Computed values

Calculations on triclinic CuBaO4 in #2 with HSE06 yield an effective mass of electrons of 2.33 m₀.
With r²SCAN, we obtain for NaLiTiTeO6 in R3 (remark: doubtful) an effective mass of electrons of 1.19 m₀.
Calculations on monoclinic GeBiSbTe4 in #12 with rev-vdW-DF2 yield an effective mass of electrons of 0.09 m₀.
With PBEsol, we obtain for tetragonal GaZn2PN4 in #82 an effective mass of electrons of 0.29 m₀.
With r²SCAN+D3(BJ), we obtain for P4Se3S3 in P21 an effective mass of electrons of 1.40 m₀.
With r²SCAN+rVV10, we obtain for a 2D form of trigonal CoMg2Br6 in #162 (1L nanosheet) an effective mass of electrons of 3.17 m₀.
Calculations on rhombohedral Sr3SiN3 in #148 with r²SCAN (remark: doubtful: the gap is so narrow that the bands may be inverted) yield an effective mass of electrons of 1.53 m₀.
With AK13, we obtain for CoSbP in P21/c (remark: doubtful: the gap is so narrow that the bands may be inverted) an effective mass of electrons of 0.92 m₀.
With rev-vdW-DF2, we obtain for monoclinic PtSn2Hf2Se10 in #8 an effective mass of electrons of 0.94 m₀.
Calculations on tetragonal SrCsSb in #129 with PBEsol+D3(BJ) yield an effective mass of electrons of 0.21 m₀.
With r²SCAN, we obtain for BaCuAs in P213 an effective mass of electrons of 0.55 m₀.
Calculations on Ir2BiSbSe2 in P21 with r²SCAN yield an effective mass of electrons of 0.27 m₀.
Calculations on monoclinic ZnBeTe2 in #8 with SCAN+rVV10 yield an effective mass of electrons of 0.39 m₀.
Calculations on In4GaP2As3 in C2 with HISS yield an effective mass of electrons of 0.07 m₀.
With r²SCAN, we obtain for Li3Ba2TaN4 in C2/c an effective mass of electrons of 0.96 m₀.
With WC, we obtain for cubic K2SCl6 in #225 an effective mass of electrons of 0.47 m₀.
With r²SCAN-L, we obtain for cubic PdNa2H6 in #225 an effective mass of electrons of 0.45 m₀.
With PBEsol, we obtain for orthorhombic ordered Mg0.2Hg0.4Zn0.4Te in #44 an effective mass of electrons of 0.04 m₀.
Calculations on monoclinic Bi3ScO6 in #14 with OFR2 yield an effective mass of electrons of 0.53 m₀.
With PBEsol, we obtain for Al3PAs2 in P63mc an effective mass of electrons of 0.38 m₀.
With r²SCAN, we obtain for orthorhombic K4Cs2IBr5 in #65 an effective mass of electrons of 0.40 m₀.
With vdW-DF2, we obtain for tetragonal ordered In0.8Ga0.2P in #119 an effective mass of electrons of 0.04 m₀.
With MS-B86bl, we obtain for monoclinic Ti2In2O7 in #12 an effective mass of electrons of 0.84 m₀.
With PBEsol, we obtain for trigonal InGeO3 in #162 an effective mass of electrons of 0.23 m₀.
Calculations on a 2D form of monoclinic SnCl2 in #12 (2-layer) with HSE06 yield an effective mass of electrons of 0.81 m₀.
Calculations on orthorhombic PtPdF8 in #44 with LDA (remark: doubtful: it relaxed to a cell whose proportions differ from the given one's by over 8%) yield an effective mass of electrons of 2.65 m₀.
With LDA, we obtain for a sheet of GaS in C2/m (1 layer) an effective mass of electrons of 0.29 m₀.
Calculations on monoclinic Al8Ga3InAs12 in #8 with PBEsol+D3(BJ) (remark: doubtful) yield an effective mass of electrons of 0.32 m₀.
Calculations on tetragonal Rb2GeBr2I2 in #139 with r²SCAN yield an effective mass of electrons of 0.19 m₀.
With mTASK, we obtain for Ca2AlTaO6 in P21/c an effective mass of electrons of 1.42 m₀.
Calculations on SrMnF6 in R-3m with r²SCAN (remark: doubtful) yield an effective mass of electrons of 2.24 m₀.
With HSE06, we obtain for monoclinic Hg4ZnMgSe6 in #8 an effective mass of electrons of 0.07 m₀.